Compound  System  Functional  Perpendicular kinetic energy E⊥ of S at 9.82 fs [eV]  Perpendicular kinetic energy E⊥ of S at 22.25 fs [eV]  Perpendicular kinetic energy E⊥ of S at 39.49 fs [eV]  Perpendicular kinetic energy E⊥ of S at 63.18 fs [eV]  Perpendicular kinetic energy E⊥ of S at 92.91 fs [eV]
(111)-oriented copper with 1.5 × 10¹⁴ sulfur atoms/cm² added to its bare surface  recoil ejection of S from the surface, single recoil event of 5.005 eV, outermost S knocked outward at 0° to the surface normal, 3 S-Cu bonds to the substrate, 0.66 nm² supercell at 0 K  r²SCAN molecular dynamics  3.94  2.18  1.12  0.53  0.26